r2SCAN+U gives TiMn3P6Te2O24 (space group #146) a total spin mag. moment incl. SO coupling of 5.00 μB per formula unit.

DFT (r2SCAN) gives Bi4AuPd5 (space group #79) a CIE L* of 87, an a* coordinate in CIELAB color space of 0.00, a color parameter b* of 3 and a C*ab of 3.

DFT (r2SCAN) predicts that Co2LaB6 (space group #71) has a real part of the dielectric constant at a wavelength of 633 nm of 2.3 and an ε2 at 633 nm of 17.

DFT (r2SCAN) gives Sn2InY (space group #139) a DOS(EF) of 0.37 per eV per atom.

DFT (r2SCAN) gives ZnAg2Ba2O2Se2 (space group #64) a rate of change of the band gap with pressure of 31.7 meV/GPa, a calculated band-gap deformation potential dE_g/d ln V of -1.75 eV, a calculated change in the smallest direct energy gap per unit volumetric strain of -1.75 eV and a bulk modulus −V(∂P/∂V) of 55.4 GPa.

DFT (r2SCAN) predicts that In2Ni2Sc (space group #129) has a n(In 5p) per atom summed over filled states of 2.5 and a normalized first moment of the occupied In 5p projected density of states about EF of -3.11 eV.

r2SCAN+rVV10 shifted to the HSE06 gap predicts that MnMoS4 (space group P-6m2) has a refractive index in the long-wavelength limit of 3.49, a high-frequency dielectric constant ε∞ of 12.2, an index of refraction n for 589 nm light of 4.37, a static electronic birefringence of 0.618, a double refraction for 589 nm light of 1.676 and a direct optical absorption onset E_onset at 1 μm⁻¹ of 1.52 eV.

hybrid DFT (HSE06) predicts that Ga3LiI4 (space group #139) has a calculated minimum direct energy gap of 1.65 eV, a calculated band-gap energy (incl. SOC) of 1.61 eV and a calculated direct band gap with SOC of 1.61 eV.